trigonal Eu1 Mn2 Sb2 in P-3m1, no. 164; SOGGA (remark: not the ground state); net magnetic moment μ: 2.51 μB/atom
Ba2MnH7 in Cm; PET-OMat-S+D3(BJ) (machine-learned potential); Voigt–Reuss–Hill shear modulus: 9.73 GPa; Young's modulus (Voigt–Reuss–Hill average): 26.96 GPa; Hill-averaged Poisson ratio: 0.386; aggregate compressional wave velocity V<sub>P</sub>: 3.470 km/s; shear sound speed (polycrystalline): 1.498 km/s; Debye temperature derived from elastic moduli: 214.9 K
MgCdZn2Se4 in I-42m; DFT (r2SCAN); electron effective mass: 0.15 m_0
Sc2GeTe in P63/mmc; WC; density of states within about 0.2 eV of the Fermi energy: 0.221 states/eV per atom